Calculated properties

cubic thorium sesquicarbide (Th$_2$C$_3$) (I$\bar{4}$3d) by DFT (r2SCAN) => net magnetization 0.00 μ_B/atom
triclinic Bi24 Sb7 Te48 V1 (P1) by r2SCAN+rVV10 (remark: the magnetic order is undecided) => net magnetization 0.03 μ_B/atom